At the rev-vdW-DF2 level, the band of the Hf-O stretch of O bonded to three Hf and Si (one mode per cell) at the reacting site after the step O-H* + Si(nPr)Cl3 → O-Si(nPr)Cl2* + HCl on OH-covered monoclinic HfO<sub>2</sub>(-111) (2.3 terminal OH nm⁻², 2.3 bridging OH nm⁻²) (cell area 1.3 nm²) (remark: such values missed their lab check in r2SCAN+rVV10; the product may have lower forms; less sure, as it couples to atoms that were held) shows a harmonic wavenumber of 437 cm-1.